We ran r²SCAN on Ca₃Zn₈Ga (R3m, No. 160) and found that its real part of the dielectric constant at a wavelength of 633 nm is -25 and its imaginary part of the dielectric constant at a wavelength of 633 nm is 22.
When Sr₃Ag₂ (P4/mbm, No. 127) is calculated with r²SCAN, the real part of the dielectric constant at a wavelength of 633 nm is -8.0 and the imaginary part of the dielectric constant at a wavelength of 633 nm is 7.8.
We ran r²SCAN on La₃MgAg₄ (P4/mmm, No. 123) and found that its real part of the dielectric constant at a wavelength of 633 nm is -5.6 and its imaginary part of the dielectric constant at a wavelength of 633 nm is 14.
When La₄RhPd₃ (Pmm2, No. 25) is calculated with r²SCAN, the real part of the dielectric constant at a wavelength of 633 nm is 0.48 and the imaginary part of the dielectric constant at a wavelength of 633 nm is 19.